{"compound": "SrHf(BO3)2", "space_group": "R-3c", "method": "r2SCAN+rVV10", "V/N [Å³/atom]": 12.0}
{"compound": "CdGeO3 ilmenite", "space_group": "R-3", "method": "the study of doping limits (r2SCAN, against HSE06's band edges)", "p-type doping limit above the VBM [eV]": 1.36, "n-type doping limit (E_CBM − E_F) [eV]": -0.70}
{"compound": "Ta2VCo3", "space_group": "P63/mmc", "method": "DFT-r2SCAN", "V/N [Å³/atom]": 12.9}
{"compound": "MgZn3O4", "space_group": "Pmn21", "system": "carriers: holes", "method": "HSE06 with spin-orbit coupling where it matters, at 300 K", "density of states effective mass of holes calculated with the HSE06 hybrid functional [m_e]": 3.55}
{"compound": "NaMg2AlTe4", "space_group": "P-42m", "method": "r2SCAN+rVV10", "calculated density [g/cm3]": 3.79, "energy above the convex hull of competing phases [meV atom⁻¹]": 57, "atomisation energy per atom [eV per atom]": 3.17}
{"compound": "(11-26)-oriented Ti5Fe2Ru8Sn2Si3 surface", "space_group": "R-3m", "method": "r2SCAN+rVV10", "work function [eV]": 4.24}
{"compound": "Ba3Ti3O6(BO3)2", "space_group": "P-62m", "method": "r2SCANh", "formation energy from the elements [eV per atom]": -3.24}
{"compound": "LiTl11Pa4F32", "space_group": "Imm2", "method": "PBE0", "V/N [Å³/atom]": 19.9}
{"compound": "AgMgPS4", "space_group": "Pna21", "method": "r2SCAN+rVV10", "formation energy from the elements [eV per atom]": -0.66}
{"compound": "Ag3PO4", "space_group": "P-43n", "method": "r2SCAN, harmonic", "lowest optical phonon frequency ω_opt(Γ) in r2SCAN (< 0 if imaginary) [cm⁻¹]": -30, "maximum Γ-point phonon frequency ω_max (r²SCAN, no non-analytic term correction) [cm⁻¹]": 980, "DFT (r2SCAN) frequency of the lowest-lying period-doubling lattice mode (imaginary taken as negative) [cm⁻¹]": -15, "phonon ω_min (r2SCAN, negative if imaginary, else 0) [cm⁻¹]": -30, "max. phonon freq. (r2SCAN) [cm⁻¹]": 1007}
{"compound": "Sr2IrTaO6", "space_group": "P21/c", "system": "(110) surface", "method": "DFT-r2SCAN", "remark": "may be polar", "surface formation energy [J m-2]": 1.47}
{"compound": "Pb8Cr7SiO32", "space_group": "P1", "method": "DFT-r2SCAN", "net magnetic moment μ [μB per atom]": 0.00}